DFT results

| compound | symmetry | case | functional | largest eigenvalue of the on-site force-constant matrix of Zn [eV/Å²] |
|---|---|---|---|---|
| GaInZnO₄ | #160 | ordered structure model | r²SCAN | 11.0 |